crystal & symmetry & case & functional & remark & result \\
\hline
Hf5Zn2Al & I4/mmm & - & HSE06 & - & computed band gap 0.00 eV \\
Sn$_3$MgC & Pm$\bar{3}$m & - & LDA & doubtful: it includes the strain energy of another functional's geometry & formation energy 0.77 eV per atom \\
V2CO & P63/mmc & - & HISS & - & volume 8.9 Å³ per atom \\
In$_2$Pd$_3$ & P$\bar{3}$m1 & - & AM05 & - & volume 18.4 Å³ per atom \\
Ta5Sb & Cmmm & - & LDA & - & volume 17.6 Å³ per atom \\
Rh$_8$IrRuV$_2$ & C2/m & shear strain of +3.6% between the [100] and [010] directions & optB88-vdW & - & density of states within about 0.4 eV of the Fermi level 0.951 states/eV per atom \\
La$_2$Ru$_2$CPb$_2$ & C2/m & P = 2 GPa & TASK & - & density of states within about 0.2 eV of the Fermi level 0.438 states/eV per atom \\
Al$_4$OsLa & Pmma & - & vdW-DF-cx & - & computed band gap 0.00 eV \\
NbCs$_3$O$_8$ & I$\bar{4}$2m & - & PBEsol & - & lowest optical phonon at the zone centre (negative if imaginary) 34.56 cm⁻¹; mean electronic relative permittivity 3.038; long-wavelength refractive index (mean over directions) 1.743; birefringence (extraordinary less ordinary index) -0.005 \\
ZrTlAg$_3$S$_4$ & P$\bar{4}$3m & +1% equibiaxial strain in (001) & rMGGAC & - & hole mass (harmonic mean over directions) 0.911 m_e \\
C$_2$H$_3$P & Cmc2$_1$ & P = 3 GPa & rVV10 & - & lowest optical phonon at the zone centre (negative if imaginary) 104.3 cm⁻¹ \\
IrCo$_3$Ag$_4$Te$_8$ & R$\bar{3}$m & - & MACE-MPA-0 (machine-learned potential) & - & volume 25.6 Å³ per atom \\